Simulation summary

r²SCAN+rVV10 run on amorphous Si₃N₄ with 4.3 NH₂ and 4.3 NH per 100 Å² of surface, reaction N-H* + Cu(hfac)2 → N-Cu(hfac)* + Hhfac (Cu(hfac)2 = bis(hexafluoroacetylacetonato)copper), 2.33 nm² supercell (remark: its edge-sharing tetrahedra may be unusually reactive; one patch of a glass that a learned potential made; the slab has a lower form) finished: d(Cu–N) of the new bond in the product = 1.77 Å